Simulation summary

Calculations on PaTc2Si2 (I4/mmm) with DFT-r2SCAN yield a theoretical density of 9.49 g/cm3, an atomization energy per atom of 6.26 eV atom⁻¹ and a density of states at the Fermi level of 1.155 per eV per atom.

With r²SCAN+rVV10, we obtain for Ti3AuO (Pm-3m) a theoretical density of 8.57 g/cm3, a decomposition energy (negative if stable) of -41 meV per atom, an atomization energy per atom of 5.73 eV atom⁻¹ and a density of states at the Fermi level of 0.65 per eV per atom.

With r²SCAN+rVV10, we obtain for dilithium diselenide (P63/mmc) a theoretical density of 3.73 g/cm3, a decomposition energy (negative if stable) of 57 meV per atom and an atomization energy per atom of 3.17 eV atom⁻¹.

Calculations on Cs2Zr3O7 (P-1) with r²SCAN+rVV10 yield a theoretical density of 4.83 g/cm3, a decomposition energy (negative if stable) of 43 meV per atom and an atomization energy per atom of 6.51 eV atom⁻¹.

Calculations on Ba3H2S2Br4 (R3m) with r²SCAN+rVV10 yield a theoretical density of 3.89 g/cm3 and an atomization energy per atom of 3.99 eV atom⁻¹.

Calculations on AgB2 (P6/mmm) with DFT-r2SCAN yield a theoretical density of 6.73 g/cm3, a decomposition energy (negative if stable) of 519 meV per atom, an atomization energy per atom of 4.56 eV atom⁻¹ and a density of states at the Fermi level of 0.27 per eV per atom.

Calculations on beta-tantalum hemihydride with DFT-r2SCAN yield a theoretical density of 15.58 g/cm3, a decomposition energy (negative if stable) of -17 meV per atom, an atomization energy per atom of 6.27 eV atom⁻¹ and a density of states at the Fermi level of 0.48 per eV per atom.

Calculations on half-Heusler TiPtGe with DFT-r2SCAN yield a theoretical density of 9.97 g/cm3, a decomposition energy (negative if stable) of -232 meV per atom and an atomization energy per atom of 5.72 eV atom⁻¹.

With DFT-r2SCAN, we obtain for PaIO6 (R-3) a theoretical density of 6.21 g/cm3, a decomposition energy (negative if stable) of 2 meV per atom and an atomization energy per atom of 4.87 eV atom⁻¹.

With DFT-r2SCAN, we obtain for NaAgF4 (I4/mcm) a theoretical density of 4.35 g/cm3, a decomposition energy (negative if stable) of -87 meV per atom and an atomization energy per atom of 3.13 eV atom⁻¹. In experiments on it, the density is 4.23 g/cm³ (KBrF4 type, powder, X-ray density).

Calculations on Y2CO (R-3m) with DFT-r2SCAN yield a theoretical density of 5.57 g/cm3, a decomposition energy (negative if stable) of 8 meV per atom, an atomization energy per atom of 6.62 eV atom⁻¹ and a density of states at the Fermi level of 0.02 per eV per atom.

With DFT-r2SCAN, we obtain for K3Ta3V2O14 (P31m) a theoretical density of 5.36 g/cm3, a decomposition energy (negative if stable) of 9 meV per atom and an atomization energy per atom of 6.25 eV atom⁻¹.

Calculations on tantalum monohydride (P3121) with DFT-r2SCAN yield a theoretical density of 14.85 g/cm3, a decomposition energy (negative if stable) of 31 meV per atom and a density of states at the Fermi level of 0.25 per eV per atom. In experiments on TaH (phase not stated), the density is 15.1 g/cm³ (given as specific gravity).

With DFT-PBEsol, we obtain for Cs2NiP (P21/m) a theoretical density of 3.67 g/cm3 and a density of states at the Fermi level of 0.78 per eV per atom.

With DFT-r2SCAN, we obtain for Sr2ReO3N (Immm) a theoretical density of 7.29 g/cm3, a decomposition energy (negative if stable) of 10 meV per atom, an atomization energy per atom of 5.65 eV atom⁻¹ and a density of states at the Fermi level of 0.22 per eV per atom.

Calculations on calcium pernitride (C2/c) with DFT-r2SCAN yield a theoretical density of 2.93 g/cm3, a decomposition energy (negative if stable) of 22 meV per atom and a density of states at the Fermi level of 0.43 per eV per atom.

With DFT-r2SCAN, we obtain for HoAgCdZn (F-43m) a theoretical density of 9.47 g/cm3 and a density of states at the Fermi level of 0.362 per eV per atom.

Calculations on chalcopyrite zinc tin antimonide with DFT-r2SCAN yield a theoretical density of 5.63 g/cm3. In the lab, ZnSnSb2 (I-42d) shows a density of 5.752 g/cm³ (chalcopyrite, X-ray).

With DFT-r2SCAN, we obtain for NaZn4SnAs2 (R-3m) a theoretical density of 5.41 g/cm3, a decomposition energy (negative if stable) of 52 meV per atom, an atomization energy per atom of 2.23 eV atom⁻¹ and a density of states at the Fermi level of 0.11 per eV per atom.

Calculations on Hf2Zr3Ir3N (Cmcm) with DFT-r2SCAN yield a theoretical density of 13.31 g/cm3, a decomposition energy (negative if stable) of 68 meV per atom, an atomization energy per atom of 7.33 eV atom⁻¹ and a density of states at the Fermi level of 0.74 per eV per atom.

Calculations on CsScCdPo3 (Cmcm) with r²SCAN+rVV10 yield a theoretical density of 6.84 g/cm3, a decomposition energy (negative if stable) of 1 meV per atom and an atomization energy per atom of 3.22 eV atom⁻¹.

With r²SCAN+rVV10, we obtain for RaBa3Ta2O9 (P-3c1) a theoretical density of 7.60 g/cm3, a decomposition energy (negative if stable) of 14 meV per atom and an atomization energy per atom of 6.62 eV atom⁻¹.

With r²SCAN+rVV10, we obtain for La4Ac2B2N7 (C2/m) a theoretical density of 7.71 g/cm3, a decomposition energy (negative if stable) of 21 meV per atom, an atomization energy per atom of 6.24 eV atom⁻¹ and a density of states at the Fermi level of 0.07 per eV per atom.

Calculations on Ag2AlIO6 (Fm-3m) with DFT-r2SCAN yield a theoretical density of 7.08 g/cm3, a decomposition energy (negative if stable) of 199 meV per atom and an atomization energy per atom of 3.60 eV atom⁻¹.

With r²SCAN+rVV10, we obtain for CsLiCl2 (P4/nmm) a theoretical density of 3.16 g/cm3, a decomposition energy (negative if stable) of 3 meV per atom and an atomization energy per atom of 3.49 eV atom⁻¹.

Calculations on K3Ag3Sb2 (R-3m) with DFT-r2SCAN yield a theoretical density of 4.57 g/cm3, a decomposition energy (negative if stable) of -30 meV per atom and an atomization energy per atom of 2.46 eV atom⁻¹.

Calculations on B2SO6 (I-42d) with r²SCAN+rVV10 yield a theoretical density of 2.87 g/cm3, a decomposition energy (negative if stable) of 34 meV per atom and an atomization energy per atom of 5.61 eV atom⁻¹.

Calculations on Sr3Mn4Hg2P6 (C2/m) with r²SCAN+rVV10 yield a theoretical density of 5.46 g/cm3, a decomposition energy (negative if stable) of 26 meV per atom and an atomization energy per atom of 3.65 eV atom⁻¹.

Calculations on CsSbO2 (C2/c) with r²SCAN+rVV10 yield a theoretical density of 5.16 g/cm3 and an atomization energy per atom of 4.00 eV atom⁻¹.

With DFT-r2SCAN, we obtain for palladium(IV) fluoride (Fdd2) a theoretical density of 4.84 g/cm3, a decomposition energy (negative if stable) of -104 meV per atom and an atomization energy per atom of 2.89 eV atom⁻¹.

With r²SCAN+rVV10, we obtain for NaNbO2 (P63/mmc) a theoretical density of 5.59 g/cm3, a decomposition energy (negative if stable) of 57 meV per atom and an atomization energy per atom of 5.86 eV atom⁻¹.

With DFT-r2SCAN, we obtain for Hg3Se2Cl2 (I213) a theoretical density of 7.12 g/cm3, a decomposition energy (negative if stable) of -56 meV per atom and an atomization energy per atom of 1.86 eV atom⁻¹. As measured, it has a density of 7.65 g/cm³ (cubic, X-ray density).